Q: What does r²SCAN give for Ti2WRh3 (P4/mmm)?
A: The mass density is 11.13 g/cm^3, the average nearest-neighbor distance ⟨dNN⟩ is 2.695 angstrom, the unit-cell parameter a is 2.840 angstrom, the cell parameter along the c axis is 10.89 angstrom and the mean distance between the tungsten site and the 12 closest atoms is 2.779 angstrom.

Q: What does r²SCAN+rVV10 give for PtPdNi4 (F-43m)?
A: The magnetic moment per atom is 0.57 μ_B/atom.

Task: estimate the SOGGA result for AlNbO4 (F-43m).
Answer: ΔEf -2.75 eV per atom

Task: estimate the PBEsol result for Y4Zr4Pb3Sb (I4mm).
Answer: density of states N(E) averaged over approximately EF ± 0.4 eV 0.842 states/eV per atom and highest phonon frequency at q = 0 for the cell used in the calculation 213.5 cm^-1